Simulation summary

## tetragonal Cu2GdNaF8 (I422, No. 97), u: 8.7, double counting: following, bands: r2scan, kelvin: 600
r2SCAN+DMFT at 600 K with U = 8.7 eV, paramagnetic results
paramagnet's largest lasting local moment along one axis by DMFT: 0.93 μB
largest instantaneous local moment along one axis by DMFT: 0.97 μB

## perovskite VScO3, j: 1.2, double counting: following, bands: r2scan, kelvin: 600
r2SCAN+DMFT at 600 K with J = 1.2 eV, paramagnetic results
paramagnet's largest lasting local moment along one axis by DMFT: 2.00 μB
largest instantaneous local moment along one axis by DMFT: 2.20 μB

## cubic V2TiO4 (Fd-3m, No. 227), double counting: fixed, bands: pbesol, kelvin: 600
PBEsol+DMFT at 600 K with a fixed double counting, paramagnetic results
paramagnet's largest lasting local moment along one axis by DMFT: 2.82 μB
largest instantaneous local moment along one axis by DMFT: 2.92 μB

## orthorhombic RuMgO4 (Cmcm, No. 63), double counting: following, bands: r2scan, kelvin: 600
r2SCAN+DMFT at 600 K, paramagnetic results
paramagnet's largest lasting local moment along one axis by DMFT: 1.23 μB
largest instantaneous local moment along one axis by DMFT: 1.92 μB

## monoclinic Ru3Sr2O8 (C2/m, No. 12), double counting: fixed, bands: r2scan, kelvin: 600
r2SCAN+DMFT at 600 K with a fixed double counting, paramagnetic results
paramagnet's largest lasting local moment along one axis by DMFT: 1.13 μB
largest instantaneous local moment along one axis by DMFT: 1.78 μB

## tetragonal MnCs2F5 (P4/mmm, No. 123), u: 7.5, double counting: following, bands: r2scan, kelvin: 600
r2SCAN+DMFT at 600 K with U = 7.5 eV, paramagnetic results
paramagnet's largest lasting local moment along one axis by DMFT: 3.92 μB
largest instantaneous local moment along one axis by DMFT: 3.96 μB

## tetragonal MnBa2O4 (I4/mmm, No. 139), double counting: following, kelvin: 600
r2SCAN+DMFT at 600 K, paramagnetic results
paramagnet's largest lasting local moment along one axis by DMFT: 2.93 μB
largest instantaneous local moment along one axis by DMFT: 3.13 μB

## triclinic Ni5Li4O10 (P-1, No. 2), double counting: following, bands: r2scan, kelvin: 600
r2SCAN+DMFT at 600 K, paramagnetic results
paramagnet's largest lasting local moment along one axis by DMFT: 1.81 μB